DFT results

CsF7Y2 in #65, O substituting for F (site 2 of 3), 1 out of 21 by PBEsol -> computed widest gap near the Fermi level 5.239 eV, computed gap between filled and empty levels 0.708 eV